At the PBEsol level, the band of the less bonded S-H stretch of hydrogen-bonded SH2 bonded to Zn (the lower in wavenumber of 2 such; one mode per cell) at the reacting site after the step S-H* + SiMe3(NMe2) → S-SiMe3* + HNMe2 on zinc-blende ZnS(110), with one H2S for each top Zn, a third of them split into SH and H (1.2 nm² cell) (remark: not checked against measurements; the product may have lower forms; rough, from few k-points) shows an infrared intensity (per cell, summed over both in-plane directions) of 1400 km/mol.

At the rev-vdW-DF2 level, the band of the N-H stretch of NH bonded to two Si (one mode per cell) at the reacting site before the step N-H* + Hf(NMe2)4 → N-Hf(NMe2)3* + HNMe2 on amorphous Si3N4 with 4.3 NH2/nm² and 4.3 NH/nm² (1.2 nm² surface cell) (remark: not checked against measurements; one small patch, and a learned potential made the glass) shows an infrared intensity (per cell, field normal to the surface) of 3.7 km/mol.

According to r2SCAN+rVV10, the band of the rock of CH3 bonded to Si (the highest in wavenumber of 3 such; 3 modes per cell) at the reacting site after the step N-H* + SiMe3(NMe2) → N-SiMe3* + HNMe2 on Si(100)-(2×1):H,NH2 (one of each per dimer, NH2 at the same end of every dimer in a row) (1.2 nm² surface cell) (remark: not checked against measurements; the product may have lower forms) has an infrared intensity (per cell, field normal to the surface) of 43 km/mol.

According to PBEsol, the band of the rock of CH2 bonded to C and N (mixed with the rock of CH3 bonded to C; one mode per cell) at the reacting site after the step (O)2Hf(NEtMe)2* + H2O → (O)2Hf(NEtMe)(OH)* + HNEtMe (earlier: Hf(NEtMe)4 binds at O-H and loses NEtMe as HNEtMe, then the grafted group loses NEtMe as HNEtMe to another O-H) on a-SiO2 (4.1 OH/nm²) (1.5 nm² surface cell) (remark: not checked against measurements; one small patch, and a learned potential made the glass; the product may have lower forms) has an infrared intensity (per cell, field normal to the surface) of 0.1 km/mol.

At the rev-vdW-DF2 level, the band of the Ti-O stretch of O bonded to Mo and Ti (the lower in wavenumber of 2 such; one mode per cell) at the reacting site after the step MoO2Cl2 → MoO2Cl* + Cl* on bare TiN(100) (1.2 nm² cell) (remark: not checked against measurements; the product may have lower forms) shows an infrared intensity (per cell, field normal to the surface) of 2.2 km/mol.

At the PBEsol level, the band of the Al-O stretch of O bonded to three Al and Hf (mixed with the motion of the slab's own bonds; antisymmetric Al-O stretch of O bonded to two Al and Hf; one mode per cell) at the reacting site before the step HfCl3* → HfCl2* + Cl* (earlier: HfCl4 dissociates at its bond to Cl) on clean (0001) face of α-phase Al2O3 (1.4 nm² surface cell) (remark: not checked against measurements; other bonds also changed, which the equation doesn't show; less sure, as it couples to atoms that were held; rough, from few k-points) shows an infrared intensity (per cell, summed over both in-plane directions) of 470 km/mol.

At the rev-vdW-DF2 level, the band of the antisymmetric Ir-O stretch of O bonded to three Ir (2 modes per cell) at the reacting site after the step MoO2Cl2 → MoOCl2* + O* on bare iridium (111) substrate (1.0 nm² surface cell) (remark: not checked against measurements; the product may have lower forms) shows an infrared intensity (per cell, field normal to the surface) of 0.3 km/mol.

At the r2SCAN+rVV10 level, the band of the antisymmetric Si-C stretch of CH3 bonded to Si (mixed with the rock of CH3 bonded to Si; one mode per cell) at the reacting site after the step SiMe3(NMe2) → SiMe3* + NMe2* on bare Cu(110) (1.1 nm² cell) (remark: not checked against measurements; the product may have lower forms) shows an infrared intensity (per cell, field normal to the surface) of 0.6 km/mol.